Calculated properties

## monoclinic CuCr₄O₁₂ (#5)
r²SCAN+U results
volume: 13.7 Å³ per atom

## tetragonal SrCdBiH (#129)
DFT-r2SCAN results
volume: 24.3 Å³ per atom

## rhombohedral Cs₄NiAs₂ (#166)
r²SCAN+rVV10 results
volume: 42.8 Å³ per atom

## tetragonal Sr₂Rh₄GaAs₃ (#115)
DFT-r2SCAN results
volume: 18.6 Å³ per atom

## monoclinic Ba₂SnS₅ (#14)
r²SCAN+rVV10 results
volume: 26.9 Å³ per atom

## rhombohedral Eu₃MnO₆ (#148)
r²SCAN+U results
volume: 14.2 Å³ per atom

## monoclinic Sc₄AgIn (#12)
DFT-r2SCAN results
volume: 22.4 Å³ per atom

## monoclinic RbCuPdSe₅ (#11)
DFT-r2SCAN results
volume: 25.9 Å³ per atom